First-principles data

At the rev-vdW-DF2 level, gaseous Si5H8Cl4 (SMILES Cl[SiH2][Si]([SiH2]Cl)([SiH2]Cl)[SiH2]Cl) (from the crystal with space group I-4, 1 formula unit per primitive cell) shows a total dipole moment of 0.01 D, an average Si–Cl bond length of 2.078 Å and a mean Si-Si bond length of 2.344 Å.
At the ωB97X-D3(BJ) level, gaseous W(NH2NH)Cl5 shows a permanent dipole moment of 5.92 D.
According to ωB97X-D3(BJ), gaseous Rh((CH3)3CNH)(CH2CHCH2)2 has a permanent dipole moment of 1.93 D.
According to scalar-relativistic r2SCAN, a single gas-phase pair of neutral Co and Pt atoms (μ < 0 if Pt is δ−, lowest-energy electronic solution found) has a net electric dipole at a pair distance of 1.4 Å of 0.17 D, a net electric dipole at a pair distance of 1.5 Å of -0.39 D, a net electric dipole at a pair distance of 1.6 Å of -0.96 D, a net electric dipole at a pair distance of 1.8 Å of -1.75 D and a net electric dipole at a pair distance of 2 Å of -2.25 D.
According to ωB97M-V without VV10//ωB97X-D3(BJ), gaseous GaMe(O2CH) (name: (formato)(methyl)gallium) has a total dipole moment of 0.47 D.
According to ωB97M-V without VV10//ωB97X-D3(BJ), gaseous Ru(CO)3 (name: tricarbonylruthenium) has a total dipole moment of 2.71 D.
At the scalar-relativistic r2SCAN level, a single gas-phase pair of neutral Ag and Bi atoms (μ < 0 if Bi is δ−, lowest-energy electronic solution found) shows a net electric dipole at a pair distance of 0.9 Å of 1.90 D, a net electric dipole at a pair distance of 1 Å of 2.20 D, a net electric dipole at a pair distance of 1.1 Å of 1.20 D, a net electric dipole at a pair distance of 1.2 Å of -0.62 D, a net electric dipole at a pair distance of 1.3 Å of 0.43 D and a net electric dipole at a pair distance of 1.4 Å of 0.58 D.
At the ωB97X-D3(BJ) level, gaseous Ti(N(CH3)2)2Cl2 shows a permanent dipole moment of 4.69 D.
According to scalar-relativistic r2SCAN, a single gas-phase pair of neutral Ar and Ta atoms (μ < 0 if Ta is δ−, lowest-energy electronic solution found) has a net electric dipole at a pair distance of 3.5 Å of -0.68 D.
At the ωB97X-D3(BJ) level, gaseous RuH(Me-amd)2Cl(CO) (Me-amd: N,N'-dimethylacetamidinate) (remark: a species has a lower, rearranged form) shows a permanent dipole moment of 0.26 D.
According to scalar-relativistic r2SCAN, a single gas-phase pair of neutral Li and In atoms (μ < 0 if In is δ−, lowest-energy electronic solution found) has a net electric dipole at a pair distance of 2.4 Å of -3.81 D.
At the ωB97M-V without VV10//ωB97X-D3(BJ) level, gaseous GeH2(PH3) (name: dihydrido(phosphine)germanium) shows a total dipole moment of 3.43 D.
According to PBE0-D3(BJ), gaseous MoCl5Br has a permanent dipole moment of 0.44 D, a HOMO eigenvalue of -8.78 eV, a calculated HOMO–LUMO gap of 3.01 eV, a zero-point vibrational correction of 19.9 kJ mol⁻¹, a standard molar entropy at 298 K of 437 J/(mol K) and a wavenumber of the strongest IR-active mode in the harmonic approximation of 391 cm^-1.
According to ωB97X-D3(BJ), gaseous MoO(OH)Br2Cl has a permanent dipole moment of 1.99 D.
According to PBE0-D3(BJ), gaseous ZrH (remark: spin-orbit coupling is treated only roughly; a ground state's spin is unsure) has a permanent dipole moment of 2.62 D, a HOMO eigenvalue of -4.63 eV, a calculated HOMO–LUMO gap of 3.06 eV, a zero-point vibrational correction of 9.5 kJ mol⁻¹, a standard molar entropy at 298 K of 215 J/(mol K) and a wavenumber of the strongest IR-active mode in the harmonic approximation of 1589 cm^-1.
At the ωB97M-V without VV10//ωB97X-D3(BJ) level, gaseous Te(SiH3)2 (name: bis(silyl)tellurium) shows a total dipole moment of 0.59 D.
At the ωB97M-V without VV10//ωB97X-D3(BJ) level, gaseous Rh(Me-amd)(C2H4)2 (name: (N,N'-dimethylacetamidinato)bis(ethylene)rhodium) shows a total dipole moment of 2.36 D.
At the ωB97M-V without VV10//ωB97X-D3(BJ) level, gaseous InMe3(thf) (name: trimethyl(tetrahydrofuran)indium) shows a total dipole moment of 3.79 D.
According to ωB97X-V, gaseous Mo(CH2CHCH2)(SiH3)(CO)2 has a permanent dipole moment of 3.45 D.
According to PBE0-D3(BJ), gaseous BH2(NH2) has a permanent dipole moment of 1.91 D, a HOMO eigenvalue of -8.71 eV, a calculated HOMO–LUMO gap of 8.51 eV, a zero-point vibrational correction of 126.3 kJ mol⁻¹, a standard molar entropy at 298 K of 228 J/(mol K) and a wavenumber of the strongest IR-active mode in the harmonic approximation of 624 cm^-1.
At the ωB97X-D3(BJ) level, gaseous V(NH2NH)(OH)Cl3 shows a permanent dipole moment of 7.12 D.
According to PBE0-D3(BJ), gaseous B(NCO)3 has a permanent dipole moment of 0.00 D, a HOMO eigenvalue of -9.19 eV, a calculated HOMO–LUMO gap of 7.24 eV, a zero-point vibrational correction of 122.4 kJ mol⁻¹, a standard molar entropy at 298 K of 396 J/(mol K) and a wavenumber of the strongest IR-active mode in the harmonic approximation of 2368 cm^-1.
At the ωB97M-V without VV10//ωB97X-D3(BJ) level, gaseous Si(OtBu)2 (name: bis(tert-butoxo)silicon) shows a total dipole moment of 2.01 D.
At the scalar-relativistic r2SCAN level, a single gas-phase pair of neutral F and Mg atoms (μ < 0 if Mg is δ−, lowest-energy electronic solution found) shows a net electric dipole at a pair distance of 1.5 Å of 2.10 D.
At the ωB97X-D3(BJ) level, gaseous Zn(NH2NH)Cl shows a permanent dipole moment of 3.53 D.
According to ωB97M-V without VV10//ωB97X-D3(BJ), gaseous Rh(acac)(CO) (name: (acetylacetonato)(carbonyl)rhodium) has a total dipole moment of 2.93 D.
According to ωB97X-D3(BJ), gaseous Hf(N(SiH3)2)Cl3 has a permanent dipole moment of 2.63 D.
At the scalar-relativistic r2SCAN level, an isolated pair of neutral Al and Ga atoms (lowest electronic state found, positive if the Ga end is positive) shows a net electric dipole at a pair distance of 0.2 Å of -0.03 D, a net electric dipole at a pair distance of 0.25 Å of -5.39 D, a net electric dipole at a pair distance of 0.3 Å of -4.13 D, a net electric dipole at a pair distance of 0.35 Å of -1.08 D, a net electric dipole at a pair distance of 0.4 Å of 0.83 D and a net electric dipole at a pair distance of 0.45 Å of 1.40 D.
According to ωB97M-V without VV10//ωB97X-D3(BJ), gaseous Ti(NEt2) (name: (diethylamido)titanium) (remark: a ground state's spin is unsure) has a total dipole moment of 0.09 D.
At the PBE0-D3(BJ) level, gaseous Si(iBu)4 shows a permanent dipole moment of 0.00 D, a HOMO eigenvalue of -7.61 eV, a calculated HOMO–LUMO gap of 7.36 eV, a zero-point vibrational correction of 1285.9 kJ mol⁻¹, a standard molar entropy at 298 K of 653 J/(mol K) and a wavenumber of the strongest IR-active mode in the harmonic approximation of 3112 cm^-1.
At the PBE0-D3(BJ) level, gaseous [SbBr3]2 shows a permanent dipole moment of 1.38 D, a HOMO eigenvalue of -8.06 eV, a calculated HOMO–LUMO gap of 5.53 eV, a zero-point vibrational correction of 13.1 kJ mol⁻¹, a standard molar entropy at 298 K of 576 J/(mol K) and a wavenumber of the strongest IR-active mode in the harmonic approximation of 247 cm^-1.
At the ωB97X-D3(BJ) level, gaseous Hf(OSiH2OSiH2OSiH2Cl)Cl3 shows a permanent dipole moment of 4.02 D.